HSE06 hybrid DFT predicts that triclinic Y3CuO6 (P-1) (temperature: 600) has a c-axis lattice thermal conductivity at 600 K from the Boltzmann transport equation with HSE06 of 3.10 W/m·K.